Yb₃Cd₂As₂Se₂ (space group R3̄m, rhombohedral)
functional: DFT-r2SCAN
cell volume per atom: 24.3 Å³ per atom

Cs₂MgGeCl₆ (space group Amm2, orthorhombic)
functional: DFT-r2SCAN
magnetic moment per atom: 0.00 μB per atom

ordered Na₁.₅Li₁.₅Sb (space group P4̄m2, tetragonal), (100) surface
functional: r²SCAN+rVV10
surface energy: 0.52 J/m²

La₄Ru (space group I4₁/amd, tetragonal), (103) surface
functional: DFT-r2SCAN
electron work function: 2.54 eV

ZnSc₃GaAl₂O₁₀ (space group C2/c, monoclinic)
functional: DFT-r2SCAN
ρ: 4.40 g/cm^3
cohesive energy: 6.22 eV atom⁻¹

Ca₅Au₂Pb₄ (space group Pbam, orthorhombic), (210) surface
functional: DFT-r2SCAN
surface energy: 0.69 J/m²

K2NiF4-type CaNdAlO₄ (space group I4mm, tetragonal)
functional: DFT-r2SCAN
remark: 4f levels left out
calculated band-gap energy: 3.61 eV

TaW₇ (space group Im3̄m, cubic)
functional: DFT-r2SCAN
shear modulus: 149 GPa
E-modulus: 385 GPa

TmCu₃I₃Cl₃ (space group C2/m, monoclinic), (132̄) surface
functional: DFT-r2SCAN
surface energy: 0.18 J/m²

MnPd₄In (space group P2/m, monoclinic)
functional: DFT-r2SCAN
maximum magnetic moment on an individual atom: 4.17 μ_B
μ_0M_s: 0.00 T
unsigned degree of spin polarisation at EF: 0.00 %
energetic preference for ferromagnetism over the lowest-lying alternative ordering: -36 meV per magnetic atom

Zr₃O₅(TeO₃) (space group P1̄, triclinic)
functional: DFT-r2SCAN
ρ: 5.95 g/cm^3
cohesive energy: 6.53 eV atom⁻¹

InCl (space group Pa-3)
functional: r²SCAN+rVV10
formation enthalpy: -0.96 eV atom⁻¹
measured: InCl (P213): formation enthalpy = -186.2 kJ/mol (298.15 K)